the aqueous cleavage of the Si-O bond of Si(OSiH3)F2-OSiH3 (a cluster model of SiO2) by F⁻, 2 further explicit waters, etchant at 1 mol/L, associative path by LC-ωPBE-D3(BJ)/SMD//B3LYP-D4 (remark: this method missed its lab check; in ωB97M-V/SMD it lies below a neighboring minimum, so is no barrier from that side) -> Gibbs energy of the fourth transition state relative to the separated reactants (Si-O breaks, 25 °C) 32.4 kJ/mol
zinc-blende GaAs, W dopant on a Ga site ($\mathrm{W_{Ga}}$), uncharged, spin moment 1 μ$_{B}$ per defect, 1e20 defects per cm³, 300 K, single-mode relaxation time approximation by HSE06 (partly with r2SCAN force constants) + T-matrix and Boltzmann transport (remark: the same calculation in r2SCAN missed its lab check; leaves out scattering by the defect's spin or reorientation; from a small supercell, whose images affect the defect strongly; the force constants are rough) -> phonon frequency (below which 50% of the heat is carried) 1.5 THz, phonon mean free path (below which 50% of the heat is carried) 170 nm